Simulation summary

When Al<sub>2</sub>Ga<sub>2</sub>InAs<sub>5</sub> (space group Cm) ((001) plane strained biaxially by -1%) is calculated with r²SCAN+D3(BJ), the direction-averaged hole mass m<sub>h</sub> (harmonic mean) is 0.188 mₑ.
We ran PBE on Li<sub>2</sub>SiO<sub>3</sub> (space group Cmc2<sub>1</sub>) ((100) plane strained biaxially by -0.8%) and found that its direction-averaged hole mass m<sub>h</sub> (harmonic mean) is 2.267 mₑ.